Calculated properties

compound & space group & system & method & remark & result & observed \\
\hline
Hf$_2$SSe$_7$Zr$_2$ & P3m1 & substitutional arsenic impurity at the selenium site (site 2 of 7), 1 in 28 & r2SCAN+D3(BJ) & - & substitutional energy 2.36 eV & - \\
CoCr$_{12}$Nb$_4$Ni$_3$Ta$_4$ & C2/m & - & r2SCAN & doubtful: the cells may be in different spin or electronic states, so their differences needn't come from the stated change & ΔH$_f$ 0.07 eV/atom & - \\
As$_2$In$_6$PSb$_3$ & P1 & substitutional lead impurity at the indium site (site 5 of 6), 1 in 12 & r2SCAN & doubtful & substitutional energy 1.10 eV & - \\
AuMg$_2$Rh & P4/mmm & - & HISS+SOC & - & electronic density of states near the Fermi level (within about 0.2 eV) 0.230 states/eV per atom; avg. Fermi velocity v$_F$ 7.496 10⁵ m/s & - \\
Sc2Se3 & P-3m1 & sheet, 1 layer & SCAN+rVV10 & - & computed VBM–CBM gap 1.83 eV & bulk Sc2Se3 (Fddd): band gap 2.13 eV \\
Pd$_5$SnTe$_2$ & - & neutral antisite palladium on the tin sublattice in a sheet, 32-atom cell & HSE06 & - & electronic density of states near the Fermi level (within about 0.4 eV) 0.399 states/eV per atom & - \\
Au$_2$PbSn$_3$Sr$_3$ & Cm & - & MACE-MPA-0 (machine-learned potential) & doubtful: this method may have relaxed the cell to another structure than the given one & K$_0$ 35 GPa & - \\
Al$_2$GaP$_3$ & P31m & - & r2SCAN & - & a-axis length 6.684 angstrom; c 6.351 angstrom & - \\
AlAsB$_2$P$_2$ & P2$_1$ & neutral boron vacancy (next to 4 P), 48-atom cell, from the pure elements & LDA & doubtful: it includes the strain energy of another functional's geometry & formation energy E$_f$ 1.97 eV & - \\
Nb$_2$PdSe$_6$ & C2/m & - & HSE06+D3(BJ) & - & computed VBM–CBM gap 0.00 eV & - \\
CaPd$_2$Sn (100) surface & Pna2$_1$ & 3.7 Å film & PBEsol & - & E$_{surf}$ 1.11 J m-2 & - \\
ordered HgS$_{0.75}$Se$_{0.25}$ & Pm & - & HSE06 & - & computed VBM–CBM gap 0.27 eV & - \\
As$_2$AuCs$_3$K$_2$ (11$\bar{2}$0) surface & R$\bar{3}$m & 14.9 Å film & N12 & doubtful: it includes the strain energy of another functional's geometry & E$_{surf}$ 0.24 J m-2 & - \\
Zr3CoGe2 & Pnma & - & PBEsol & - & electronic density of states near the Fermi level (within about 0.4 eV) 0.729 states/eV per atom & - \\
AgCa$_2$Si$_3$ & Fmmm & - & HISS & - & electronic density of states near the Fermi level (within about 0.4 eV) 0.126 states/eV per atom & - \\
MoSiTa & - & (010) surface slab, about 12 Å thick ({100} on the underlying tetragonal axes) & HSE06 & - & computed VBM–CBM gap 0.00 eV & - \\
Zr3C2N & P-3m1 & (10-10) surface, 8.5 Å film & r2SCAN & - & work function Φ 4.12 eV & - \\
FGaS & - & neutral sulfur vacancy in a sheet, 48-atom cell, from the pure elements & r2SCAN & - & formation energy E$_f$ 3.52 eV & - \\
Hf2TiSnZn2N2 & Amm2 & - & r2SCAN & - & volume 15.0 Å³/atom & - \\
AlCoTi (10$\bar{1}$0) surface & P6$_3$/mmc & 7.2 Å film & vdW-DF2 & - & work function Φ 3.14 eV & - \\
spinel In$_2$MgSe$_4$ & - & neutral selenium interstitial, 28-atom cell & HSE06 & - & computed widest gap in the density of states around E$_F$ 1.023 eV; computed HOMO-LUMO gap 1.023 eV & - \\
Co$_3$Si (010) surface & Cmcm & 11.0 Å film & HSE06 & doubtful: the cells may be in different spin or electronic states, so their differences needn't come from the stated change & magnetic moment per atom 1.22 Bohr magnetons per atom & - \\
zircon-type O$_4$VYb (110) surface & - & 7.4 Å film & PBEsol & - & magnetic moment per atom 0.17 Bohr magnetons per atom & - \\
Sc6SiTe5 & C2/m & (010) surface, 18.3 Å film & SevenNet-0 (machine-learned potential) & - & E$_{surf}$ 0.59 J m-2 & - \\